formula  symmetry  case  functional  result
Sr$_{2}$CaS$_{3}$  P-3m1, #164  -  GGA-PBEsol  enthalpy of formation -2.19 eV per atom
ScIrGa2  Cmcm  -  optB88-vdW  density of states N(E) averaged over approximately E$_{F}$ ± 0.2 eV 0.614 states/eV per atom
ZrWMo$_{2}$Si$_{8}$  P4/mmm, #123  -  HSE  volume per atom 14.0 Å³/atom
Zr$_{8}$LiPdAg$_{2}$  I4/mmm, #139  +1.5% shear strain between [100] and [001]  HSE  density of states N(E) averaged over approximately E$_{F}$ ± 0.4 eV 0.481 states/eV per atom; strain energy E$_{s}$ 0.826 meV/atom; shear stress σ$_{s}$ 0.863 GPa
L10 TaIr  -  +0.5% uniaxial strain along [100]  LDA  lowest ω$_{opt}$(Γ) (< 0 if imaginary) 129.3 cm⁻¹
SrMg$_{2}$AsP  P3m1, #156  1 + 1 superlattice  PET-MAD-S 1.6 (machine-learned potential)  enthalpy of formation -1.16 eV per atom
Hf$_{4}$CoPd  P4/mmm, #123  -  rev-vdW-DF2  density of states N(E) averaged over approximately E$_{F}$ ± 0.2 eV 0.846 states/eV per atom; DOS spin polarization near E$_{F}$ -9.58 %; maximum atom-resolved spin moment 0.478 Bohr magnetons
BaCaMgAu$_{2}$  I-4m2, #119  -  r²SCAN  volume per atom 28.1 Å³/atom
Au$_{3}$Ag$_{2}$In  P-6m2, #187  -  GGA-PBEsol  lattice parameter a 2.964 Å; c-axis length 13.97 Å; ρ 14.39 g/cc; mean distance to the closest neighbouring atom 2.871 Å
Ca2RhAgGa  Imm2  on the lattice of Ca2RhCuGa  r²SCAN  density of states N(E) averaged over approximately E$_{F}$ ± 0.2 eV 0.433 states/eV per atom
Hf$_{2}$OS  P6$_{3}$/mmc, #194  -  GGA-PBEsol  density of states N(E) averaged over approximately E$_{F}$ ± 0.2 eV 0.357 states/eV per atom; polycrystalline shear modulus in the Voigt-Reuss-Hill approximation 92.58 GPa; E$_{VRH}$ 238.6 GPa; elastic stiffness c11 296.3 GPa; elastic stiffness c12 121.8 GPa; elastic stiffness c13 145.6 GPa
Zn$_{2}$Ga$_{3}$AlO$_{8}$  R-3m, #166  -  SevenNet-l3i5 (machine-learned potential)  polycrystalline shear modulus in the Voigt-Reuss-Hill approximation 76.07 GPa; E$_{VRH}$ 199.1 GPa; elastic stiffness c11 297.1 GPa; elastic stiffness c12 126.7 GPa; elastic stiffness c13 101.1 GPa; elastic stiffness c33 306.6 GPa